Calculated properties

| Formula | Method | Remark | Energy per film atom to move the first monolayer from on top of the substrate to just below its top layer [eV] |
|---|---|---|---|
| Hf grown pseudomorphically on W(100) | RPBE | the same calculation in r2SCAN+rVV10 missed its lab check on wetting; the program warned about an electronic state | 1.87 |
| Co grown pseudomorphically on Ni(111) | RPBE | the same calculation in r2SCAN+rVV10 missed its lab check on wetting | -0.16 |
| pseudomorphic V on Co(0001) | DFT (PBEsol) | the same calculation in r2SCAN+rVV10 missed its lab check on wetting; a layer relaxed to another structure in this method | -0.33 |
| Ti grown pseudomorphically on Pd(111) | RPBE | the same calculation in r2SCAN+rVV10 missed its lab check on wetting; the program warned about an electronic state; the slab's magnetism may be an artefact | -1.21 |